- V14MoIr in P4/mmm, No. 123, Vac_V⁰ (site 5 of 5), 32-atom cell, from the pure elements: r2SCAN E_f 3.0 eV
- Hg3As2Cl2 in P-1, No. 2, V_As⁰, 35-atom cell, from the pure elements: HSE06+D3(BJ) (remark: doubtful: it includes the strain energy of another functional's geometry) E_f 1.5 eV
- BaNbAs in P4/nmm, No. 129, O_i⁰, 24-atom cell, from the pure elements: r2SCAN+D3(BJ) E_f -4.3 eV
- TiNbWN3 in P3m1, No. 156, V_N⁰ (next to 3 Nb and 3 Ti), 24-atom cell, from the pure elements: HSE06 (remark: doubtful: it includes the strain energy of another functional's geometry) E_f 4.5 eV
- PdAu in Pmma, No. 51, Pd_Au⁰, 32-atom cell, Au-rich: r2SCAN E_f 0.5 eV
- Ba2NiAuAs2 in P-6m2, neutral As vacancy (next to 3 Ni), 24-atom cell, from the pure elements: PBEsol E_f 2.9 eV
- Sc2Zn3Si in Fmmm, No. 69, V_Sc⁰ (next to 2 Sc, 4 Si and 8 Zn), 36-atom cell, from the pure elements: HSE06 (remark: doubtful: it includes the strain energy of another functional's geometry) E_f 2.6 eV
- Mn3Pd12Sb in P4/mmm, No. 123, V_Pd⁰ (site 1 of 5), 32-atom cell, from the pure elements: BEEF-vdW (remark: doubtful: it includes the strain energy of another functional's geometry) E_f 1.0 eV